Calculated properties

Compound; Symmetry; Case; Theory; Remark; Result
lead uranium oxide PbUO4; Pbcm; Pb monovacancy (V_Pb), at the allowed chemical potentials that minimize its formation energy; r2SCAN with HSE06 band edges; further charges may be stable; midgap formation energy 0.87 eV
scandium hafnium aluminum carbide Sc2HfAlC; P4/mmm; -; DFT-r2SCAN; -; E_f -0.66 eV per atom
Ba2GeS4; Pnma; (010) surface, outermost layer S, subsurface Ba2GeS2; r2SCAN+rVV10; -; "height of occupied surface states above the valence-band maximum (VBM) 0.16 eV; isotropic part of the surface stress tensor (positive for tension) 0.0 N/m"
ordered CoGa0.25Al0.75; Pmmm; (010) surface, outermost layer Co2Al2, subsurface Co2GaAl and, on the other side, outermost layer Co2GaAl, subsurface Co2Al2; DFT-r2SCAN; -; "mean surface energy γ 2.19 J/m2; directionally averaged mean tensile surface stress f 2.2 N/m"
strontium calcium hafnium oxide Sr3CaHf4O12; Pm; Eu-for-Ca substitution (Eu_Ca); r2SCAN with HSE06 band edges; Its formation energy is below zero at every Fermi level, so either the crystal takes up this defect in bulk, or a competing phase that would limit it isn't listed; "zero-phonon line for hole capture in charge state 0 3.05 eV; reorganization energy for hole capture by the q = 0 defect 0.87 eV; mean energy of the phonons coupled to hole capture by a centre of charge 0 50 meV; lower limit on the Huang–Rhys factor for hole capture by a center of charge 0 17.4; classical NMP hole-capture barrier (initial charge state 0) 1.37 eV; luminescence peak if a centre of charge 0 captures a hole radiatively 2.18 eV"
niobium boride Nb2B3; Cmcm; pair of B_Nb and Nb_B antisite defects, charge: 0; DFT-r2SCAN; ends as another defect, in which an exchanged atom lies far from the site that it was given; energy required to interchange two atoms on nearby lattice sites 8.23 eV
rock-salt ZnO; -; (311) surface, outermost layer half a plane of O, subsurface Zn; DFT-r2SCAN; -; isotropic part of the surface stress tensor (positive for tension) 0.9 N/m
CrO3; Ama2; Cl on O's site, site 4b at 0.25 0.28 0.13; DFT-HSE06; -; "ε(0/+) − E_v 1.42 eV; E_c − ε(0/+) 2.00 eV"
cadmium beryllium telluride CdBeTe2; I-42d; Co-for-Cd substitution (Co_Cd), at the allowed chemical potentials that minimize its formation energy; r2SCAN+rVV10 with HSE06 band edges; -; midgap formation energy 0.46 eV
ZrAgAl; P-6m2; (10-11) surface, ending in Al over Zr; DFT-r2SCAN; -; work function φ 4.15 eV
brannerite-type CdV2O6; C2/m; vanadium on the Cd site; r2SCAN with HSE06 band edges; further charges may be stable; "ZPL energy for electron capture by the +2 charge state 1.95 eV; relaxation energy for electron capture in charge state +2 0.99 eV; mean phonon energy ħω for electron capture at q = +2 25 meV; lower bound on the Huang–Rhys factor S for electron capture in charge state +2 40.4; classical nonradiative multiphonon (NMP) barrier for electron capture in charge state +2 0.23 eV; PL band maximum ħω_max for radiative capture of a CBM electron in charge state +2 0.96 eV"
ordered Ga0.75Al0.25P; I-42m; neutral Ga monovacancy (V_Ga), Wyckoff position 4d at (0, 0.5, 0.25), in the Ga-rich limit; DFT-r2SCAN; -; "formation energy of the unrelaxed defect 4.87 eV; net magnetic moment change Δμ 3 Bohr magnetons"